Task: estimate the DFT-PBEsol result for SnHfSi₂O₈ (space group P2/m) (ordering with Pm symmetry, 67% of pairs unlike) (remark: doubtful: a label or description may not fit the structure that was computed).
Answer: energy measured from that of the Pm ordering with an unlike-pair fraction of 22% 0.411 meV per atom